Crystal	Case	Theory	Remark	EFS relative to neutral DB + HF(g) [eV]
SiO2 on Si(001) (model 2)	Si dangling bond (backed by three Si, a model of the Pb1 centre) near the interface, 1.1 Å into the Si from interface 2, total charge 0, reaction: Si• + HF → Si-F + H	r²SCAN	one path at one site in one model; the released atom ends up bonded, not free; an end point may not be fully relaxed; the products have a lower arrangement; not checked against measurements	-0.35